{"formula": "Ti(NH₂)Br(ad) → Ti(HBr)(NH)(ad) on TiN(100) (N/Ti-terminated)", "xc": "harmonic transition-state theory on r2SCAN+rVV10//rev-vdW-DF2", "remark": "the same calculation in rev-vdW-DF2 missed its lab check on barriers", "log10 of the forward rate constant in s⁻¹ at 200 °C": -20.7, "log10 of the forward rate constant in s⁻¹ at 300 °C": -14.5, "log10 of the forward rate constant in s⁻¹ at 400 °C": -10.1, "log₁₀ of the backward rate constant kb (s⁻¹) at 300 °C": 11.5}
{"formula": "cyclo[C(CHCH)CHCHCHCH]* → cyclo[C(CHC)CHCHCHCH]* + H* on Co(0001)", "xc": "harmonic transition-state theory on r2SCAN+rVV10//rev-vdW-DF2", "remark": "the same calculation in rev-vdW-DF2 missed its lab check on barriers; its magnetic state may differ from rev-vdW-DF2's", "log10 of the forward rate constant in s⁻¹ at 200 °C": 7.5, "log10 of the forward rate constant in s⁻¹ at 300 °C": 8.6, "log10 of the forward rate constant in s⁻¹ at 400 °C": 9.3, "log10 of the reverse rate coefficient in s⁻¹ per surface site at 300 °C, for unit coverages of the reacting species": 8.5}
{"formula": "reaction Ru(cyclo[C(CH2CH2)CHCHCHCH])(dmpd)* → Ru(dmpd)* + cyclo[C(CH2CH2)CHCHCHCH]* on Ru(10-11)", "case": "dmpd: 2,4-dimethylpentadienyl", "xc": "harmonic transition-state theory on r2SCAN+rVV10//rev-vdW-DF2", "remark": "the same calculation in rev-vdW-DF2 missed its lab check on barriers", "log10 of the forward rate constant in s⁻¹ at 200 °C": 10.0, "log10 of the forward rate constant in s⁻¹ at 300 °C": 10.5, "log10 of the forward rate constant in s⁻¹ at 400 °C": 10.9, "log10 of the reverse rate coefficient in s⁻¹ per surface site at 300 °C, for unit coverages of the reacting species": 7.6}
{"formula": "splitting of SiH₃SiH₂SiH₂* into SiH₂SiH₂* and SiH₃* on the TaSi₂(101̄2) surface with silicon as the outermost layer", "xc": "harmonic transition-state theory on r2SCAN+rVV10//rev-vdW-DF2", "remark": "the same calculation in rev-vdW-DF2 missed its lab check on barriers", "log10 of the forward rate constant in s⁻¹ at 200 °C": 9.9, "log10 of the forward rate constant in s⁻¹ at 300 °C": 10.4, "log10 of the forward rate constant in s⁻¹ at 400 °C": 10.8}
{"formula": "BHOC(CF₃)(CHC(CF₃)(O))* → hfac* + BH* on Rh(211)", "case": "hfac: hexafluoroacetylacetonate", "xc": "harmonic transition-state theory on optB88-vdW//rev-vdW-DF2", "remark": "the same calculation in rev-vdW-DF2 missed its lab check on barriers; further bonds break past the saddle", "log10 of the forward rate constant in s⁻¹ at 200 °C": 5.0, "log10 of the forward rate constant in s⁻¹ at 300 °C": 6.4, "log10 of the forward rate constant in s⁻¹ at 400 °C": 7.3, "log10 of the reverse rate coefficient in s⁻¹ per surface site at 300 °C, for unit coverages of the reacting species": 7.8}
{"formula": "formation of SiI₂OC(CH₃)(CHC(CH₃)(O))* and I* from SiI₃OC(CH₃)(CHC(CH₃)(O))* on the IrSi(011) surface terminated by Si atoms (axes chosen so that b < a < c)", "xc": "harmonic transition-state theory on rev-vdW-DF2", "remark": "this method missed its lab check on barriers; a lower, chelated state may have been missed; the barrier may be too low, as DFT didn't follow the whole path", "log10 of the forward rate constant in s⁻¹ at 200 °C": 9.5, "log10 of the forward rate constant in s⁻¹ at 300 °C": 10.2, "log10 of the forward rate constant in s⁻¹ at 400 °C": 10.6}
{"formula": "formation of TiF₂* and an adsorbed fluorine atom from TiF₃* on silicon-terminated C49-type TiSi₂(021) (Miller indices for a < c < b)", "xc": "harmonic transition-state theory on r2SCAN+rVV10//rev-vdW-DF2", "remark": "the same calculation in rev-vdW-DF2 missed its lab check on barriers; the surface itself rearranges", "log10 of the forward rate constant in s⁻¹ at 200 °C": 4.7, "log10 of the forward rate constant in s⁻¹ at 300 °C": 6.2, "log10 of the forward rate constant in s⁻¹ at 400 °C": 7.2, "log10 of the reverse rate coefficient in s⁻¹ per surface site at 300 °C, for unit coverages of the reacting species": 8.1}
{"formula": "the reaction BC* → B* + C* on Si-terminated NbSi2(10-12)", "xc": "harmonic transition-state theory on r2SCAN+rVV10//rev-vdW-DF2", "remark": "the same calculation in rev-vdW-DF2 missed its lab check on barriers; the saddle has no imaginary mode on a rigid slab; the surface itself rearranges; the barrier may be too low, as DFT didn't follow the whole path", "log10 of the forward rate constant in s⁻¹ at 200 °C": -2.4, "log10 of the forward rate constant in s⁻¹ at 300 °C": 0.3, "log10 of the forward rate constant in s⁻¹ at 400 °C": 2.2, "log10 of the reverse rate coefficient in s⁻¹ per surface site at 300 °C, for unit coverages of the reacting species": 4.6}
{"formula": "scission of surface-bound CCCC into surface-bound CCC and a carbon adatom on the Si termination of CoSi₂(111)", "xc": "harmonic transition-state theory on optB88-vdW//rev-vdW-DF2", "remark": "the same calculation in rev-vdW-DF2 missed its lab check on barriers; the surface itself rearranges; the saddle has no imaginary mode on a rigid slab", "log10 of the forward rate constant in s⁻¹ at 200 °C": -5.5, "log10 of the forward rate constant in s⁻¹ at 300 °C": -2.2, "log10 of the forward rate constant in s⁻¹ at 400 °C": 0.1, "log10 of the reverse rate coefficient in s⁻¹ per surface site at 300 °C, for unit coverages of the reacting species": 9.1}
{"formula": "surface reaction AlBrI₂* → AlBrI* + I* on the Al-terminated γ-TiAl(110) surface", "xc": "harmonic transition-state theory on r2SCAN+rVV10//rev-vdW-DF2", "remark": "the same calculation in rev-vdW-DF2 missed its lab check on barriers; the saddle is mainly another motion than the bond's breaking; the slab's lower magnetic state isn't used", "log10 of the forward rate constant in s⁻¹ at 200 °C": 11.8, "log10 of the forward rate constant in s⁻¹ at 300 °C": 11.9, "log10 of the forward rate constant in s⁻¹ at 400 °C": 12.0, "log10 of the reverse rate coefficient in s⁻¹ per surface site at 300 °C, for unit coverages of the reacting species": 11.5, "log10 of the reaction probability per gas-surface collision at 300 °C": 0.0}
{"formula": "Mo(NH₂)Br*-to-Mo(HBr)(NH)* conversion on Mo/N-terminated beta-Mo₂N(001)", "xc": "harmonic transition-state theory on RPBE//rev-vdW-DF2", "remark": "the program warned about an electronic state; only an estimate, as no saddle converged", "log10 of the forward rate constant in s⁻¹ at 200 °C": -11.7, "log10 of the forward rate constant in s⁻¹ at 300 °C": -7.2, "log10 of the forward rate constant in s⁻¹ at 400 °C": -3.9}
{"formula": "CH₂CCCHCH₂CHC* → CCHCH₂CHC* + CH₂C* on Ir(111)", "xc": "harmonic transition-state theory on optB88-vdW//rev-vdW-DF2", "remark": "the same calculation in rev-vdW-DF2 missed its lab check on barriers", "log10 of the forward rate constant in s⁻¹ at 200 °C": 4.9, "log10 of the forward rate constant in s⁻¹ at 300 °C": 6.4, "log10 of the forward rate constant in s⁻¹ at 400 °C": 7.5, "log10 of the reverse rate coefficient in s⁻¹ per surface site at 300 °C, for unit coverages of the reacting species": -1.9}
{"formula": "splitting of CH₃C(CH)CH* into CH₃CCH* and CH* on the Mo₃Si(110) surface with silicon as the outermost layer", "xc": "harmonic transition-state theory on optB88-vdW//rev-vdW-DF2", "remark": "the same calculation in rev-vdW-DF2 missed its lab check on barriers", "log10 of the forward rate constant in s⁻¹ at 200 °C": 1.0, "log10 of the forward rate constant in s⁻¹ at 300 °C": 3.0, "log10 of the forward rate constant in s⁻¹ at 400 °C": 4.4, "log10 of the reverse rate coefficient in s⁻¹ per surface site at 300 °C, for unit coverages of the reacting species": 9.0}
{"formula": "the reaction SiH2I* → SiHI* + H* on Si-terminated tetragonal MoSi2(112)", "xc": "harmonic transition-state theory on RPBE//rev-vdW-DF2", "log10 of the forward rate constant in s⁻¹ at 200 °C": 4.3, "log10 of the forward rate constant in s⁻¹ at 300 °C": 5.8, "log10 of the forward rate constant in s⁻¹ at 400 °C": 6.8, "log10 of the reverse rate coefficient in s⁻¹ per surface site at 300 °C, for unit coverages of the reacting species": 3.8}
{"formula": "AlH(CH₃)₂I + TiI₃ → Al(CH₃)₂I + TiHI₃ reaction with all species adsorbed on Al-terminated Al₃Ti(110)", "xc": "harmonic transition-state theory on RPBE//rev-vdW-DF2", "remark": "a bond is so stretched that an adsorbate may be little more than its pieces; the saddle is only one stage's, and another may be higher; the barrier may be far too high, as the path may not begin at the reactant's lowest pose; DFT didn't follow the whole path", "log10 of the forward rate constant in s⁻¹ at 200 °C, per site at unit coverages": 7.4, "log10 of the forward rate constant in s⁻¹ at 300 °C, per site at unit coverages": 8.3, "log10 of the forward rate constant in s⁻¹ at 400 °C, per site at unit coverages": 8.9}
{"formula": "reaction Ni(iPr-dad)2* → Ni(iPr-dad)* + iPr-dad* on Al/Ni-terminated NiAl(110)", "case": "iPr-dad: 1,4-diisopropyl-1,4-diazabutadiene", "xc": "harmonic transition-state theory on optB88-vdW//rev-vdW-DF2", "remark": "the same calculation in rev-vdW-DF2 missed its lab check on barriers; DFT didn't follow the whole path", "log10 of the forward rate constant in s⁻¹ at 200 °C": 5.6, "log10 of the forward rate constant in s⁻¹ at 300 °C": 6.8, "log10 of the forward rate constant in s⁻¹ at 400 °C": 7.6, "log10 of the reverse rate coefficient in s⁻¹ per surface site at 300 °C, for unit coverages of the reacting species": -6.6, "log10 of the reaction probability per gas-surface collision at 300 °C": -0.3}
{"formula": "dissociation of adsorbed SiH₃I into adsorbed SiH₂I and an adsorbed H atom on Ni-terminated δ-Ni₂Si(100) (axes b < a < c)", "xc": "harmonic transition-state theory on RPBE//rev-vdW-DF2", "remark": "it probably has a faster way to split", "log10 of the forward rate constant in s⁻¹ at 200 °C": 13.0, "log10 of the forward rate constant in s⁻¹ at 300 °C": 13.0, "log10 of the forward rate constant in s⁻¹ at 400 °C": 13.0, "log10 of the reaction probability per gas-surface collision at 300 °C": 0.0}
{"formula": "cyclo[C(CH₂)CCHCHCH]_ads → cyclo[C(CH)CCHCHCH]_ads + H_ads at the Al/Sc-terminated Al₃Sc(111) surface", "xc": "harmonic transition-state theory on RPBE//rev-vdW-DF2", "log10 of the forward rate constant in s⁻¹ at 200 °C": 3.8, "log10 of the forward rate constant in s⁻¹ at 300 °C": 5.5, "log10 of the forward rate constant in s⁻¹ at 400 °C": 6.7, "log10 of the reverse rate coefficient in s⁻¹ per surface site at 300 °C, for unit coverages of the reacting species": 4.8}
{"formula": "H loss from C₂H₅* to give C₂H₄* and H* on the Al-terminated (001) facet of θ-CuAl₂ already covered by 10.9 O adatoms per nm²", "case": "in-plane cell area 1.46 nm²", "xc": "harmonic transition-state theory on optB88-vdW//rev-vdW-DF2", "remark": "the same calculation in rev-vdW-DF2 missed its lab check on clean surfaces' barriers; the surface itself rearranges; an adsorbed state may be short-lived; the layer has a lower arrangement that the search missed; may include a further rebuilding of the surface", "log10 of the forward rate constant in s⁻¹ at 200 °C": -0.6, "log10 of the forward rate constant in s⁻¹ at 300 °C": 1.8, "log10 of the forward rate constant in s⁻¹ at 400 °C": 3.4}
{"formula": "elementary step SiH₃N(C(CH₃)(NCH₃))(CH₃)* → SiH₂N(C(CH₃)(NCH₃))(CH₃)* + H* on the (111) surface of copper", "xc": "harmonic transition-state theory on optB88-vdW//rev-vdW-DF2", "remark": "the same calculation in rev-vdW-DF2 missed its lab check on barriers; it probably has a faster way to split", "log10 of the forward rate constant in s⁻¹ at 200 °C": 12.9, "log10 of the forward rate constant in s⁻¹ at 300 °C": 13.0, "log10 of the forward rate constant in s⁻¹ at 400 °C": 13.0, "log10 of the reverse rate coefficient in s⁻¹ per surface site at 300 °C, for unit coverages of the reacting species": 6.4, "log10 of the reaction probability per gas-surface collision at 300 °C": -0.1}
{"formula": "CH₃C* + O* -> CH₂C* + OH* on Ni (111)", "xc": "harmonic transition-state theory on RPBE//rev-vdW-DF2", "log10 of the forward rate constant in s⁻¹ at 200 °C, per site at unit coverages": -1.3, "log10 of the forward rate constant in s⁻¹ at 300 °C, per site at unit coverages": 1.2, "log10 of the forward rate constant in s⁻¹ at 400 °C, per site at unit coverages": 2.9, "log10 of the reverse rate coefficient in s⁻¹ per surface site at 300 °C, for unit coverages of the reacting species": 6.6}
{"formula": "the reaction Pt(CH2)(CH3)(cod)* → Pt(CH3)(cod)* + CH2* on Si-terminated PtSi(011) (axes b < a < c)", "case": "cod: 1,5-cyclooctadiene", "xc": "harmonic transition-state theory on RPBE//rev-vdW-DF2", "log10 of the forward rate constant in s⁻¹ at 200 °C": 4.8, "log10 of the forward rate constant in s⁻¹ at 300 °C": 6.3, "log10 of the forward rate constant in s⁻¹ at 400 °C": 7.4, "log10 of the reverse rate coefficient in s⁻¹ per surface site at 300 °C, for unit coverages of the reacting species": 6.2}
{"formula": "the reaction Mo((CH3)3CN)2* → Mo((CH3)3CN)* + (CH3)3CN* on Mo(111)", "xc": "harmonic transition-state theory on optB88-vdW//rev-vdW-DF2", "remark": "the same calculation in rev-vdW-DF2 missed its lab check on barriers", "log10 of the forward rate constant in s⁻¹ at 200 °C": -0.1, "log10 of the forward rate constant in s⁻¹ at 300 °C": 2.2, "log10 of the forward rate constant in s⁻¹ at 400 °C": 3.8, "log10 of the reverse rate coefficient in s⁻¹ per surface site at 300 °C, for unit coverages of the reacting species": 7.8}
{"formula": "dissociation step *SiH₃SiH₂SiH₂ → *SiH₃SiH₂ + *SiH₂ on the (111) facet of NiSi terminated by both Ni and Si", "xc": "harmonic transition-state theory on rev-vdW-DF2", "remark": "this method missed its lab check on barriers; the surface itself rearranges", "log10 of the forward rate constant in s⁻¹ at 200 °C": 7.6, "log10 of the forward rate constant in s⁻¹ at 300 °C": 8.4, "log10 of the forward rate constant in s⁻¹ at 400 °C": 8.9, "log10 of the reverse rate coefficient in s⁻¹ per surface site at 300 °C, for unit coverages of the reacting species": 2.5}
{"formula": "decomposition of adsorbed Al(N(CH₃)₂)2F to adsorbed Al(N(CH₃)₂)2 and adsorbed F on RhAl(110) terminated by both Al and Rh", "xc": "harmonic transition-state theory on optB88-vdW//rev-vdW-DF2", "remark": "the same calculation in rev-vdW-DF2 missed its lab check on barriers", "log10 of the forward rate constant in s⁻¹ at 200 °C": 3.4, "log10 of the forward rate constant in s⁻¹ at 300 °C": 5.3, "log10 of the forward rate constant in s⁻¹ at 400 °C": 6.6, "log10 of the reverse rate coefficient in s⁻¹ per surface site at 300 °C, for unit coverages of the reacting species": 11.6, "log10 of the reaction probability per gas-surface collision at 300 °C": 0.0}
{"formula": "reaction Co(PF3)* → Co* + PF3* on Co/Si-terminated CoSi(100) precovered with 15.4 Si per nm²", "case": "in-plane cell area 1.17 nm²", "xc": "harmonic transition-state theory on rev-vdW-DF2", "remark": "this method missed its lab check on clean surfaces' barriers; the surface itself rearranges; the layer rearranges into a higher form than its reference, and a lower one may exist; the barrier may be too high, as the path starts above the reactants' lowest state", "log10 of the forward rate constant in s⁻¹ at 200 °C": 3.5, "log10 of the forward rate constant in s⁻¹ at 300 °C": 5.2, "log10 of the forward rate constant in s⁻¹ at 400 °C": 6.4, "log10 of the reverse rate coefficient in s⁻¹ per surface site at 300 °C, for unit coverages of the reacting species": 9.9}
{"formula": "decomposition of adsorbed Ta(NH)Br₂ to adsorbed Ta(NH)Br and adsorbed Br on the nitrogen-terminated (101̄1) face of ε-TaN", "xc": "harmonic transition-state theory on rev-vdW-DF2", "remark": "this method missed its lab check on barriers; the saddle is mainly another motion than the bond's breaking", "log10 of the forward rate constant in s⁻¹ at 200 °C": 7.4, "log10 of the forward rate constant in s⁻¹ at 300 °C": 8.2, "log10 of the forward rate constant in s⁻¹ at 400 °C": 8.8, "log10 of the reverse rate coefficient in s⁻¹ per surface site at 300 °C, for unit coverages of the reacting species": 7.0}
{"formula": "the reaction CH3CHCH* → CH2CHCH* + H* on Si-terminated MnP-type RhSi(011) (axes b < a < c)", "xc": "harmonic transition-state theory on rev-vdW-DF2", "remark": "this method missed its lab check on barriers", "log10 of the forward rate constant in s⁻¹ at 200 °C": 3.4, "log10 of the forward rate constant in s⁻¹ at 300 °C": 4.9, "log10 of the forward rate constant in s⁻¹ at 400 °C": 5.9, "log10 of the reverse rate coefficient in s⁻¹ per surface site at 300 °C, for unit coverages of the reacting species": 4.8}
{"formula": "reaction HI* → H* + I* on Sc/Si-terminated ScSi(010) (axes c < a < b)", "xc": "harmonic transition-state theory on optB88-vdW//rev-vdW-DF2", "remark": "the same calculation in rev-vdW-DF2 missed its lab check on barriers; the saddle is mainly another motion than the bond's breaking", "log10 of the forward rate constant in s⁻¹ at 200 °C": 12.0, "log10 of the forward rate constant in s⁻¹ at 300 °C": 12.1, "log10 of the forward rate constant in s⁻¹ at 400 °C": 12.2, "log10 of the reaction probability per gas-surface collision at 300 °C": 0.0}
{"formula": "splitting of RuCl(CO)* into RuCl* and CO* on the RuAl(100) surface with aluminum as the outermost layer", "xc": "harmonic transition-state theory on optB88-vdW//rev-vdW-DF2", "remark": "the same calculation in rev-vdW-DF2 missed its lab check on barriers", "log10 of the forward rate constant in s⁻¹ at 200 °C": -4.7, "log10 of the forward rate constant in s⁻¹ at 300 °C": -1.6, "log10 of the forward rate constant in s⁻¹ at 400 °C": 0.5, "log10 of the reverse rate coefficient in s⁻¹ per surface site at 300 °C, for unit coverages of the reacting species": 7.8}
{"formula": "reaction W(N(CH3)2)2* + H* → W(N(CH3)2)* + HN(CH3)2* on W(110)", "xc": "harmonic transition-state theory on RPBE//rev-vdW-DF2", "remark": "no saddle was found on the path", "log10 of the forward rate constant in s⁻¹ at 200 °C, per site at unit coverages": -8.3, "log10 of the forward rate constant in s⁻¹ at 300 °C, per site at unit coverages": -4.3, "log10 of the forward rate constant in s⁻¹ at 400 °C, per site at unit coverages": -1.4, "log10 of the reverse rate coefficient in s⁻¹ per surface site at 300 °C, for unit coverages of the reacting species": 8.3}
{"formula": "the reaction CH4* → CH3* + H* on Si-terminated NiSi2(111)", "xc": "harmonic transition-state theory on optB88-vdW//rev-vdW-DF2", "remark": "the same calculation in rev-vdW-DF2 missed its lab check on barriers", "log10 of the forward rate constant in s⁻¹ at 200 °C": -6.5, "log10 of the forward rate constant in s⁻¹ at 300 °C": -3.6, "log10 of the forward rate constant in s⁻¹ at 400 °C": -1.5, "log10 of the reverse rate coefficient in s⁻¹ per surface site at 300 °C, for unit coverages of the reacting species": -4.7, "log10 of the reaction probability per gas-surface collision at 300 °C": -14.6}